compound  symmetry  system  functional  calculated band gap [eV]
Ru2Rh  C2/c, #15  -  DFT (r2SCAN)  0.00
CsCuSe  Cmcm, #63  -1.2% uniaxial strain parallel to [100]  hybrid DFT (HSE06)  2.78
CuCdGaS3  Cm, #8  -  hybrid DFT (HSE06)  1.42
Ba3SrTa2O9  P-3m1, #164  ε_biax = +2.4% in the (10-10) plane, all other strains zero  GLLB-SC  6.20